Calculated properties

crystal; space group; functional; result; experiment
Li2AgZnF8; Cmmm; HSE06 hybrid DFT; "sizes of the largest moments within atomic spheres (Ag) 0.38 μB; sizes of the largest moments within atomic spheres (F) 0.16 μB"; -
Cu2Fe3Sn(PO4)6; P1; HSE06 hybrid DFT; "sizes of the largest moments within atomic spheres (Fe) 4.04 μB; sizes of the largest moments within atomic spheres (Cu) 0.92 μB; sizes of the largest moments within atomic spheres (O) 0.12 μB"; -
Li6AgF12; R-3; HSE06 hybrid DFT; sizes of the largest moments within atomic spheres (F) 0.16 μB; -
Ba2MnTaO6; C2/c; HSE06 hybrid DFT; sizes of the largest moments within atomic spheres (Mn) 3.38 μB; -
GdCoO3; Pnma; HSE06 hybrid DFT; sizes of the largest moments within atomic spheres (Gd) 6.87 μB; ordered moment 7 μB (for Gd)
sarcopside Fe3(PO4)2; P21/c; HSE06 hybrid DFT; sizes of the largest moments within atomic spheres (Fe) 3.50 μB; -
Cu(BF4)2; C2/m; HSE06 hybrid DFT; sizes of the largest moments within atomic spheres (Cu) 0.83 μB; -
Cs2LiCrI6; P-3m1; HSE06 hybrid DFT; sizes of the largest moments within atomic spheres (Cr) 3.20 μB; -
Tl2ZnFeF6; Immm; HSE06 hybrid DFT; sizes of the largest moments within atomic spheres (Fe) 3.51 μB; -
AgPtCl6; C2/c; HSE06 hybrid DFT; "sizes of the largest moments within atomic spheres (Ag) 0.41 μB; sizes of the largest moments within atomic spheres (Cl) 0.14 μB"; -
Sr3NiInO6; P2_1/c; HSE06 hybrid DFT; sizes of the largest moments within atomic spheres (Ni) 0.89 μB; -
FeAlF5; Immm; HSE06 hybrid DFT; sizes of the largest moments within atomic spheres (Fe) 3.43 μB; -